First-principles data

Q: What does transition-state theory on rev-vdW-DF2//r2SCAN+rVV10 give for the reaction O-H* + Ru(EtCp)2 → O-Ru(EtCp)* + EtCpH (Ru(EtCp)2 = bis(ethylcyclopentadienyl)ruthenium) at a full inhibitor layer of 3-hexyne (bound by hexyne + H* → C6H11*; 2.7 per nm²) on non-crystalline TiO2 with 4.1 surface OH groups per square nanometer (lateral cell area 1.46 nm², under 10 Pa of gas) (remark: not checked against measurements; an unconfirmed saddle; one patch of a glass that a learned potential made; the separated products may be too high; with estimated vibrations)?
A: The log10 of the net rate per site in s⁻¹ at 150 °C, for this reaction in the absence of competing ones is -35.1, the log10 of the net rate per site in s⁻¹ at 250 °C, for this reaction in the absence of competing ones is -28.7 and the log10 of the net rate per site in s⁻¹ at 350 °C, for this reaction in the absence of competing ones is -24.3.

Q: What does transition-state theory on HSE06-D3(BJ)//r2SCAN+rVV10 give for the reaction O-H* + Hf(NMe2)4 → O-Hf(NMe2)3* + HNMe2 (Hf(NMe2)4 = tetrakis(dimethylamido)hafnium) at a full inhibitor layer of acetic acid (bound by AcOH + OH* → C2H3O2* + H2O; 3.9 per nm²), less one molecule per cell, on non-crystalline Ta2O5 with 4.7 surface OH groups per square nanometer (lateral cell area 1.27 nm², under 10 Pa of gas) (remark: not checked against measurements; from a constrained structure, not a true saddle; one patch of a glass that a learned potential made; the separated products may be too high; the slab has a lower form; with estimated vibrations)?
A: The log10 of the net rate per site in s⁻¹ at 150 °C, for this reaction in the absence of competing ones is 4.1, the log10 of the net rate per site in s⁻¹ at 250 °C, for this reaction in the absence of competing ones is 4.1 and the log10 of the net rate per site in s⁻¹ at 350 °C, for this reaction in the absence of competing ones is 3.9.